Crystal, Space group, System, Method, Remark, E_form [eV]
Fe₄CoAl₂, No. 166, "neutral Fe-on-Al antisite, 28-atom cell, μ_i = μ_i(pure element)", MACE-MPA-0 (machine-learned potential), -, 0.87
Ni₃Sn₇, No. 229, "neutral Sn-on-Ni antisite, Sn-rich environment, 40 atoms per supercell", DFT-PBEsol, -, 1.28
CaAu6Ge2, P4/mmm, "neutral Au vacancy (12-fold site), 36-atom cell, from the pure elements", DFT-PBEsol, doubtful, 0.42
MgNbRuIr, F-43m, "neutral Mg-on-Nb antisite, 32-atom cell, from the pure elements", DFT-HSE06, doubtful: it includes the strain energy of another functional's geometry, 1.63
CsNaHgTe₂, No. 119, "neutral Na-on-Hg antisite, 45-atom cell, μ_i = μ_i(pure element)", DFT-PBEsol, -, -0.33
Ga₂Al₂AsSb₃, No. 25, "neutral Sb-on-As antisite, 32-atom cell, μ_i = μ_i(pure element)", DFT (LDA), doubtful: it includes the strain energy of another functional's geometry, 0.25
SrMg₆In₆, No. 12, "neutral vacancy on the Mg sublattice (site 3 of 3), 26-atom cell, μ_i = μ_i(pure element)", DFT (LDA), doubtful: it includes the strain energy of another functional's geometry, 0.88
LiTiP2O7, P21, "neutral O vacancy (site 6 of 7), 44-atom cell, from the pure elements", MS-PBEl, doubtful: it includes the strain energy of another functional's geometry, 4.03
ordered In₀.₇₅Al₀.₂₅As, No. 38, "neutral In-on-Al antisite, 32-atom cell, μ_i = μ_i(pure element)", MACE-MPA-0 (machine-learned potential), -, 0.33
Sr2Pd4Zn3Al, P-4m2, "neutral Zn vacancy (4-fold site), 30-atom cell, from the pure elements", DFT-r2SCAN, -, 1.27
Mg₂NbRh₄In, No. 123, "neutral In-on-Nb antisite, 32-atom cell, μ_i = μ_i(pure element)", DFT-HSE06, doubtful: it includes the strain energy of another functional's geometry, -0.33
ZrCoZnIn, No. 216, "neutral vacancy on the In sublattice, 32-atom cell, μ_i = μ_i(pure element)", r²SCAN+rVV10, doubtful: it includes the strain energy of another functional's geometry, 1.24
Sr₇H₁₂Br₂, No. 174, "neutral vacancy on the Br sublattice (23-fold site), 63-atom cell, μ_i = μ_i(pure element)", MACE-MPA-0 (machine-learned potential), doubtful: a label or description may not fit the structure that was computed, 4.03
ordered Sn₀.₃₇₅Si₀.₆₂₅, No. 115, "neutral Si-on-Sn antisite (site 1 of 2), Sn-rich environment, 32 atoms per supercell", DFT-HSE06, doubtful: it includes the strain energy of another functional's geometry, -0.42
In₃GaAl₂P₆, No. 8, "neutral vacancy on the P sublattice (site 6 of 6), 36-atom cell, μ_i = μ_i(pure element)", DFT-r2SCAN, -, 3.13
Sn5C3Ge2, P3m1, "neutral Sn vacancy (site 1 of 5), 30-atom cell, from the pure elements", MACE-MPA-0 (machine-learned potential), -, 3.96
Ti₃Ga₂N, No. 213, "neutral vacancy on the Ga sublattice, 24-atom cell, μ_i = μ_i(pure element)", DFT-r2SCAN, -, 2.49
HfTa₄Nb₂C₇, No. 2, "neutral H interstitial, 28-atom cell, μ_i = μ_i(pure element)", DFT-r2SCAN, -, 1.75
defect chalcopyrite HgAl₂S₄, -, "neutral Hg-on-S antisite, 35-atom cell, μ_i = μ_i(pure element)", DFT (LDA), doubtful: it includes the strain energy of another functional's geometry, 3.86
In₂Ga₃AlSb₆, No. 6, "neutral vacancy on the Ga sublattice (site 2 of 3), 24-atom cell, μ_i = μ_i(pure element)", DFT-PBEsol, doubtful, 2.03
V2O5, Cc, "neutral H interstitial, 28-atom cell, V-rich", DFT-PBEsol, -, -0.72
In₆GaP₅As₂, No. 8, "neutral vacancy on the In sublattice (site 3 of 6), 42-atom cell, μ_i = μ_i(pure element)", DFT-HSE06, doubtful: it includes the strain energy of another functional's geometry, 3.96
YCu₇O₁₂, No. 204, "neutral native O interstitial, 40-atom cell, μ_i = μ_i(pure element)", DFT-HSE06, doubtful: it includes the strain energy of another functional's geometry, 2.49
Nb2RhCo, P4/mmm, "neutral Co vacancy, 32-atom cell, from the pure elements", DFT-HSE06, doubtful: it includes the strain energy of another functional's geometry, 1.39
Ag3Te, Pm-3m, "neutral Te vacancy, 32-atom cell, Ag-rich", OFR2, doubtful: it includes the strain energy of another functional's geometry, 1.48
NaScPb₂O₆, No. 146, "neutral native Sc interstitial, 30-atom cell, μ_i = μ_i(pure element)", r²SCAN+rVV10, doubtful: it includes the strain energy of another functional's geometry, -5.99
WCrB, No. 71, "neutral W-on-Cr antisite, 30-atom cell, μ_i = μ_i(pure element)", DFT-r2SCAN, -, 0.85
IrCu₂Al₉, No. 123, "neutral vacancy on the Cu sublattice, 48-atom cell, μ_i = μ_i(pure element)", DFT-PBEsol, -, 0.77
Hf3S2SeTe3, Cm, "neutral Hf vacancy (next to 3 S, 2 Se and 1 Te), 27-atom cell, from the pure elements", DFT (LDA), doubtful: it includes the strain energy of another functional's geometry, 5.18
Rh4Co, I4/m, "neutral Co-on-Rh antisite, 30-atom cell, Co-rich", BEEF-vdW, doubtful: it includes the strain energy of another functional's geometry, 0.00
Al₆As₅Sb, No. 146, "neutral native Sb interstitial, 48-atom cell, μ_i = μ_i(pure element)", MACE-MPA-0 (machine-learned potential), -, 3.08
pyrite-type copper disulphide, -, "neutral Cu-on-S antisite, S-rich environment, 24 atoms per supercell", MACE-MPA-0 (machine-learned potential), -, 1.19